{"compound": "SiH3F(a) → SiH2F(a) + H(a) on the W(110) facet", "method": "harmonic transition-state theory on RPBE//rev-vdW-DF2", "remark": "it probably has a faster way to split", "decadic logarithm of the forward rate coefficient in s⁻¹ at 200 °C": 12.7, "decadic logarithm of the forward rate coefficient in s⁻¹ at 300 °C": 12.7, "decadic logarithm of the forward rate coefficient in s⁻¹ at 400 °C": 12.8, "base-10 logarithm of the per-site reverse rate constant in s⁻¹ at 300 °C and unit coverages": 9.6, "log10 of the reaction probability per incident gas molecule at 300 °C": 0.0}
{"compound": "H2* dissociation to 2 H* on CO/Mo(110) at a coverage of 12.5 CO/nm²", "system": "1.12 nm² cell", "method": "harmonic transition-state theory on rev-vdW-DF2", "remark": "this method missed its lab check on clean surfaces' barriers", "decadic logarithm of the forward rate coefficient in s⁻¹ at 200 °C": 1.6, "decadic logarithm of the forward rate coefficient in s⁻¹ at 300 °C": 3.0, "decadic logarithm of the forward rate coefficient in s⁻¹ at 400 °C": 3.9, "base-10 logarithm of the per-site reverse rate constant in s⁻¹ at 300 °C and unit coverages": 4.6, "log10 of the reactive uptake coefficient at 300 °C, excluding site blocking by the layer": -8.6}
{"compound": "reaction NiO(Cp)* → Ni(Cp)* + O* on Ni(111)", "method": "harmonic transition-state theory on optB88-vdW//rev-vdW-DF2", "remark": "the same calculation in rev-vdW-DF2 missed its lab check on barriers", "decadic logarithm of the forward rate coefficient in s⁻¹ at 200 °C": 10.5, "decadic logarithm of the forward rate coefficient in s⁻¹ at 300 °C": 11.1, "decadic logarithm of the forward rate coefficient in s⁻¹ at 400 °C": 11.4, "base-10 logarithm of the per-site reverse rate constant in s⁻¹ at 300 °C and unit coverages": 9.5}
{"compound": "COOH(a) → COH(a) + O(a) on the Ir(111) facet", "method": "harmonic transition-state theory on r2SCAN+rVV10//rev-vdW-DF2", "remark": "the same calculation in rev-vdW-DF2 missed its lab check on barriers", "decadic logarithm of the forward rate coefficient in s⁻¹ at 200 °C": -6.3, "decadic logarithm of the forward rate coefficient in s⁻¹ at 300 °C": -2.9, "decadic logarithm of the forward rate coefficient in s⁻¹ at 400 °C": -0.5, "base-10 logarithm of the per-site reverse rate constant in s⁻¹ at 300 °C and unit coverages": -1.9}
{"compound": "the reaction Cu(hfac)2* → Cu(CF3C(O)CC(CF3)O)(hfac)* + H* on Al-terminated θ-CuAl2(001) precovered with 3.8 CH3 per nm²", "system": "1.83 nm² cell, hfac: hexafluoroacetylacetonate", "method": "harmonic transition-state theory on RPBE//rev-vdW-DF2", "remark": "the surface itself rearranges; it may split as it lands; the search may have missed a lower arrangement of the layer; may be too fast, as any rise to the separated fragments isn't counted", "decadic logarithm of the forward rate coefficient in s⁻¹ at 200 °C": -15.4, "decadic logarithm of the forward rate coefficient in s⁻¹ at 300 °C": -10.4, "decadic logarithm of the forward rate coefficient in s⁻¹ at 400 °C": -6.8}
{"compound": "the reaction TiCp(NH)Cl2* → Ti(HCl)CpNCl* on N/Ti-terminated TiN(100)", "method": "harmonic transition-state theory on optB88-vdW//rev-vdW-DF2", "remark": "the same calculation in rev-vdW-DF2 missed its lab check on barriers; only an estimate, as no saddle converged", "decadic logarithm of the forward rate coefficient in s⁻¹ at 200 °C": -13.2, "decadic logarithm of the forward rate coefficient in s⁻¹ at 300 °C": -8.3, "decadic logarithm of the forward rate coefficient in s⁻¹ at 400 °C": -4.8, "log10 k_r (s⁻¹) for the reverse reaction at 300 °C": 13.1}
{"compound": "the reaction CH3C(C)C(C)CH3* + O* → CH3C(C)C(C)CH2* + OH* on Ru(0001)", "method": "harmonic transition-state theory on RPBE//rev-vdW-DF2", "log10(k_f/s⁻¹) at 200 °C, per site at unit coverages": -2.6, "log10(k_f/s⁻¹) at 300 °C, per site at unit coverages": 0.1, "log10(k_f/s⁻¹) at 400 °C, per site at unit coverages": 2.0, "base-10 logarithm of the per-site reverse rate constant in s⁻¹ at 300 °C and unit coverages": 7.0}
{"compound": "scission of surface-bound CCCCC into surface-bound CCCC and a carbon adatom on the Al/Co termination of CoAl(110)", "method": "harmonic transition-state theory on optB88-vdW//rev-vdW-DF2", "remark": "the same calculation in rev-vdW-DF2 missed its lab check on barriers", "decadic logarithm of the forward rate coefficient in s⁻¹ at 200 °C": -2.4, "decadic logarithm of the forward rate coefficient in s⁻¹ at 300 °C": 0.3, "decadic logarithm of the forward rate coefficient in s⁻¹ at 400 °C": 2.2, "base-10 logarithm of the per-site reverse rate constant in s⁻¹ at 300 °C and unit coverages": -0.5}
{"compound": "the reaction SiN* → N* + Si* on Al/Sc-terminated Al3Sc(111)", "method": "harmonic transition-state theory on r2SCAN+rVV10//rev-vdW-DF2", "remark": "the same calculation in rev-vdW-DF2 missed its lab check on barriers", "decadic logarithm of the forward rate coefficient in s⁻¹ at 200 °C": 3.2, "decadic logarithm of the forward rate coefficient in s⁻¹ at 300 °C": 4.8, "decadic logarithm of the forward rate coefficient in s⁻¹ at 400 °C": 6.0, "base-10 logarithm of the per-site reverse rate constant in s⁻¹ at 300 °C and unit coverages": 2.3}
{"compound": "PF2O(a) → PF2(a) + O(a) on the Rh(111) facet", "method": "harmonic transition-state theory on r2SCAN+rVV10//rev-vdW-DF2", "remark": "the same calculation in rev-vdW-DF2 missed its lab check on barriers; the slab's lower magnetic state isn't used", "decadic logarithm of the forward rate coefficient in s⁻¹ at 200 °C": -3.2, "decadic logarithm of the forward rate coefficient in s⁻¹ at 300 °C": -0.4, "decadic logarithm of the forward rate coefficient in s⁻¹ at 400 °C": 1.5, "base-10 logarithm of the per-site reverse rate constant in s⁻¹ at 300 °C and unit coverages": 2.0}
{"compound": "surface reaction SiH2Cl* → SiHCl* + H* on the Si-terminated IrSi(011) surface (axes b < a < c)", "method": "harmonic transition-state theory on optB88-vdW//rev-vdW-DF2", "remark": "the same calculation in rev-vdW-DF2 missed its lab check on barriers", "decadic logarithm of the forward rate coefficient in s⁻¹ at 200 °C": 11.1, "decadic logarithm of the forward rate coefficient in s⁻¹ at 300 °C": 11.5, "decadic logarithm of the forward rate coefficient in s⁻¹ at 400 °C": 11.8, "base-10 logarithm of the per-site reverse rate constant in s⁻¹ at 300 °C and unit coverages": 9.2}
{"compound": "the reaction CH3NH* → CH3* + NH* on Sc/Si-terminated ScSi(010) (axes c < a < b)", "method": "harmonic transition-state theory on r2SCAN+rVV10//rev-vdW-DF2", "remark": "the same calculation in rev-vdW-DF2 missed its lab check on barriers", "decadic logarithm of the forward rate coefficient in s⁻¹ at 200 °C": -6.3, "decadic logarithm of the forward rate coefficient in s⁻¹ at 300 °C": -2.8, "decadic logarithm of the forward rate coefficient in s⁻¹ at 400 °C": -0.3}
{"compound": "Al(CH3)2F(ads) → Al(CH3)F(ads) + CH3(ads) on γ-TiAl(110) with Al termination", "method": "harmonic transition-state theory on rev-vdW-DF2", "remark": "this method missed its lab check on barriers", "decadic logarithm of the forward rate coefficient in s⁻¹ at 200 °C": 12.0, "decadic logarithm of the forward rate coefficient in s⁻¹ at 300 °C": 12.2, "decadic logarithm of the forward rate coefficient in s⁻¹ at 400 °C": 12.3, "base-10 logarithm of the per-site reverse rate constant in s⁻¹ at 300 °C and unit coverages": 10.9, "log10 of the reaction probability per incident gas molecule at 300 °C": 0.0}
{"compound": "reaction cyclo[CH(SiH2)CHCHCHCH]* → (Cp)* + SiH2* on Ni/Si-terminated NiSi(010) (axes b < a < c)", "method": "harmonic transition-state theory on optB88-vdW//rev-vdW-DF2", "remark": "the same calculation in rev-vdW-DF2 missed its lab check on barriers", "decadic logarithm of the forward rate coefficient in s⁻¹ at 200 °C": 6.0, "decadic logarithm of the forward rate coefficient in s⁻¹ at 300 °C": 7.3, "decadic logarithm of the forward rate coefficient in s⁻¹ at 400 °C": 8.2, "base-10 logarithm of the per-site reverse rate constant in s⁻¹ at 300 °C and unit coverages": 4.7}
{"compound": "ALD surface step Al(CH3CH(CH2)CH3)Cl2* → AlCl2* + CH3CH(CH2)CH3* on the Al/Ni-terminated NiAl(110) slab", "method": "harmonic transition-state theory on r2SCAN+rVV10//rev-vdW-DF2", "remark": "the same calculation in rev-vdW-DF2 missed its lab check on barriers", "decadic logarithm of the forward rate coefficient in s⁻¹ at 200 °C": 5.1, "decadic logarithm of the forward rate coefficient in s⁻¹ at 300 °C": 6.4, "decadic logarithm of the forward rate coefficient in s⁻¹ at 400 °C": 7.4, "base-10 logarithm of the per-site reverse rate constant in s⁻¹ at 300 °C and unit coverages": 9.5, "log10 of the reaction probability per incident gas molecule at 300 °C": 0.0}
{"compound": "the reaction Nb(CH3)2Cl2* → Nb(CH3)2Cl* + Cl* on Si-terminated NbSi2(10-12)", "method": "harmonic transition-state theory on optB88-vdW//rev-vdW-DF2", "remark": "the same calculation in rev-vdW-DF2 missed its lab check on barriers; the surface itself rearranges; the barrier may be far too high, as the path may not begin at the reactant's lowest pose", "decadic logarithm of the forward rate coefficient in s⁻¹ at 200 °C": 4.9, "decadic logarithm of the forward rate coefficient in s⁻¹ at 300 °C": 6.3, "decadic logarithm of the forward rate coefficient in s⁻¹ at 400 °C": 7.3, "base-10 logarithm of the per-site reverse rate constant in s⁻¹ at 300 °C and unit coverages": 2.5}
{"compound": "SiI2N(C(CH3)(NCH3))(CH3)* + I* formation from SiI3N(C(CH3)(NCH3))(CH3)* on (100)-oriented, nickel-terminated δ-Ni2Si (axes chosen so that b < a < c)", "method": "harmonic transition-state theory on rev-vdW-DF2", "remark": "this method missed its lab check on barriers; a lower, chelated state may have been missed", "decadic logarithm of the forward rate coefficient in s⁻¹ at 200 °C": 11.0, "decadic logarithm of the forward rate coefficient in s⁻¹ at 300 °C": 11.3, "decadic logarithm of the forward rate coefficient in s⁻¹ at 400 °C": 11.5}
{"compound": "reaction Al(N(CH3)2)3* → Al(N(CH3)2)2* + N(CH3)2* on Al-terminated RuAl(100)", "method": "harmonic transition-state theory on RPBE//rev-vdW-DF2", "decadic logarithm of the forward rate coefficient in s⁻¹ at 200 °C": 6.7, "decadic logarithm of the forward rate coefficient in s⁻¹ at 300 °C": 7.9, "decadic logarithm of the forward rate coefficient in s⁻¹ at 400 °C": 8.7, "base-10 logarithm of the per-site reverse rate constant in s⁻¹ at 300 °C and unit coverages": 8.8, "log10 of the reaction probability per incident gas molecule at 300 °C": -2.5}
{"compound": "the reaction cyclo[C(CHCH3)CCCHCH]* → cyclo[C(CHCH2)CCCHCH]* + H* on Si-terminated NiSi2(111)", "method": "harmonic transition-state theory on optB88-vdW//rev-vdW-DF2", "remark": "the same calculation in rev-vdW-DF2 missed its lab check on barriers", "decadic logarithm of the forward rate coefficient in s⁻¹ at 200 °C": 3.9, "decadic logarithm of the forward rate coefficient in s⁻¹ at 300 °C": 5.7, "decadic logarithm of the forward rate coefficient in s⁻¹ at 400 °C": 6.9, "base-10 logarithm of the per-site reverse rate constant in s⁻¹ at 300 °C and unit coverages": 7.4}
{"compound": "formation of Al(CH3CH(CH2)CH3)3* and Cl* from Al(CH3CH(CH2)CH3)3Cl* on the Al3Ti(110) slab terminated by Al atoms", "method": "harmonic transition-state theory on RPBE//rev-vdW-DF2", "remark": "only an estimate, as no saddle converged", "decadic logarithm of the forward rate coefficient in s⁻¹ at 200 °C": 9.0, "decadic logarithm of the forward rate coefficient in s⁻¹ at 300 °C": 9.7, "decadic logarithm of the forward rate coefficient in s⁻¹ at 400 °C": 10.3, "base-10 logarithm of the per-site reverse rate constant in s⁻¹ at 300 °C and unit coverages": 13.0}
{"compound": "COH* dissociation into OH* and C* on the Si-terminated CoSi2(111) surface", "method": "harmonic transition-state theory on optB88-vdW//rev-vdW-DF2", "remark": "the same calculation in rev-vdW-DF2 missed its lab check on barriers", "decadic logarithm of the forward rate coefficient in s⁻¹ at 200 °C": 3.9, "decadic logarithm of the forward rate coefficient in s⁻¹ at 300 °C": 5.4, "decadic logarithm of the forward rate coefficient in s⁻¹ at 400 °C": 6.5}
{"compound": "the reaction Si2H6* → 2 SiH3* on Cu(111)", "method": "harmonic transition-state theory on r2SCAN+rVV10//rev-vdW-DF2", "remark": "the same calculation in rev-vdW-DF2 missed its lab check on barriers; an adsorbate has partly split; it probably has a faster way to split", "decadic logarithm of the forward rate coefficient in s⁻¹ at 200 °C": 12.0, "decadic logarithm of the forward rate coefficient in s⁻¹ at 300 °C": 12.2, "decadic logarithm of the forward rate coefficient in s⁻¹ at 400 °C": 12.3}
{"compound": "the reaction SiHCl* → SiH* + Cl* on Si-terminated C49-TiSi2(021) (axes a < c < b)", "method": "harmonic transition-state theory on rev-vdW-DF2", "remark": "this method missed its lab check on barriers", "decadic logarithm of the forward rate coefficient in s⁻¹ at 200 °C": 10.1, "decadic logarithm of the forward rate coefficient in s⁻¹ at 300 °C": 10.6, "decadic logarithm of the forward rate coefficient in s⁻¹ at 400 °C": 10.9, "base-10 logarithm of the per-site reverse rate constant in s⁻¹ at 300 °C and unit coverages": 4.9}
{"compound": "reaction cyclo[CH(SiH)CHCHCHCH]* → cyclo[CH(Si)CHCHCHCH]* + H* on Si-terminated TiSi(210) (axes b < c < a)", "method": "harmonic transition-state theory on optB88-vdW//rev-vdW-DF2", "remark": "the same calculation in rev-vdW-DF2 missed its lab check on barriers", "decadic logarithm of the forward rate coefficient in s⁻¹ at 200 °C": 6.4, "decadic logarithm of the forward rate coefficient in s⁻¹ at 300 °C": 7.6, "decadic logarithm of the forward rate coefficient in s⁻¹ at 400 °C": 8.5, "base-10 logarithm of the per-site reverse rate constant in s⁻¹ at 300 °C and unit coverages": 10.2}